Calculated properties

With LAK on r2SCAN geometries, we obtain for an O atom (bonded to 1 In, 1 Ga and 1 Zn; 3.14 Å from the defect) at interstitial H (charge +1; as a hydroxyl; nearest metals Ga at 2.4 Å, In at 2.6 Å, Zn at 3.2 Å, Zn at 3.4 Å and Ga at 3.8 Å) in InGaZnO4 in a low-density amorphous state at 5.24 g/cm³ (remark: such values missed their lab check; a learned potential made the glass; the structure isn't a minimum in HSE06) a ¹⁷O quadrupole coupling constant (C_Q) of 3.79 MHz.